{"formula": "InGaAlSb3", "sg": "Cm", "case": "-1.5% uniaxial strain along [001]", "xc": "SevenNet-0 (machine-learned potential)", "remark": "without LO-TO splitting", "top zone-centre optical mode [1/cm]": 282}
{"formula": "lead calcium telluride Pb4CaTe5", "sg": "No. 166", "xc": "SevenNet-l3i5 (machine-learned potential)", "remark": "without LO-TO splitting", "top zone-centre optical mode [1/cm]": 149}
{"formula": "B20 CoSi", "sg": "No. 198", "case": "+2% axial strain along [111] at fixed cross-section", "xc": "HSE06", "E_strained − E_unstrained [meV atom⁻¹]": 4.874, "σ (uniaxial, tension positive) [GPa]": 7.511}
{"formula": "silver lead iodide AgPbI3", "sg": "No. 63", "xc": "AM05", "electron effective mass m* [m_0]": 0.36}
{"formula": "lithium barium copper antimonide LiBa2CuSb2", "sg": "No. 187", "xc": "N12", "cell volume per atom [A^3/atom]": 29}
{"formula": "SeTeV", "sg": "No. 156", "xc": "LDA (VWN)", "magnetic moment per atom [Bohr magnetons per atom]": 0.3}
{"formula": "C3SiZr8", "sg": "No. 166", "case": "in the Ti8SiC3 lattice", "xc": "PBEsol", "optical reflectivity at a wavelength of 589 nm [%]": 51.04, "RI at 589 nm": 2.961, "extinction coefficient at 589 nm": 2.916, "RI at 193 nm": 1.706, "extinction coefficient at 193 nm": 2.288}
{"formula": "ScRuIn5 intermetallic", "sg": "No. 123", "xc": "r2SCAN", "density of electronic states g(E) within roughly 0.2 eV on either side of the Fermi level [states/eV per atom]": 0.415, "G_VRH [GPa]": 37.16, "Hill-averaged Young's modulus [GPa]": 97.07, "C11 [GPa]": 142.5, "C12 [GPa]": 41.20, "C13 [GPa]": 65.84}
{"formula": "NbTa2SiC4", "sg": "P3m1", "xc": "HSE06", "K0 [GPa]": 220}
{"formula": "PdFe intermetallic", "sg": "No. 221", "xc": "r2SCAN", "remark": "not the ground state; without LO-TO splitting", "top zone-centre optical mode [1/cm]": 180}
{"formula": "HfIrAu intermetallic", "sg": "No. 63", "xc": "r2SCAN", "K0 [GPa]": 197}
{"formula": "tetragonal CdCu2GeSe4", "xc": "r2SCAN", "strong-absorption onset (α = 10 μm⁻¹) [eV]": 1.312, "optical reflectivity at a wavelength of 589 nm [%]": 25.33, "RI at 589 nm": 2.690, "extinction coefficient at 589 nm": 0.891, "RI at 193 nm": 2.114, "extinction coefficient at 193 nm": 1.762}
{"formula": "samarium rhodium phosphide SmRhP", "sg": "No. 109", "case": "in the LaRhP lattice", "xc": "HSE06", "magnetic moment per atom [Bohr magnetons per atom]": 1.7}
{"formula": "titanium tantalum vanadium sulfide TiTa2VS8", "sg": "No. 10", "xc": "HSE06+D3(BJ)", "density of electronic states g(E) within roughly 0.4 eV on either side of the Fermi level [states/eV per atom]": 0.196, "near-EF spin polarization [%]": -2.26, "largest local spin magnetic moment μ_spin [Bohr magnetons]": 1.731}
{"formula": "Hf4RuRh intermetallic", "sg": "No. 123", "xc": "HSE06", "remark": "doubtful: it includes the strain energy of another functional's geometry", "formation energy per atom [eV/atom]": -0.7}
{"formula": "murdochite-type Mg6MnO8", "case": "under uniaxial strain of +1% in the [001] direction", "xc": "PBEsol+SOC", "largest local spin magnetic moment μ_spin [Bohr magnetons]": 2.748, "largest single-atom μ_orb (magnitude) [Bohr magnetons]": 0.016}